First-principles data

a-SiO<sub>2</sub> surface at a coverage of 4.1 F nm⁻², etch step (*O)SiF3 + CH3F(g) → *OCH3 + SiF4(g) (CH3F breaking the last Si-O back bond; once the site has reacted with 1 HF), at the Si that starts bonded to F at 1.56, F at 1.57, F at 1.57 and O at 1.61 Å, whose 1.61 Å bond breaks, 1.45 nm² cell by HSE06-D3(BJ)//r2SCAN+rVV10 (remark: not checked against measurements; a better way to the gas may need less; one patch of a glass that a learned potential made; one site of one small amorphous model; the surface is metastable, as it has a lower form) -> energy required to desorb the volatile reaction product 0.36 eV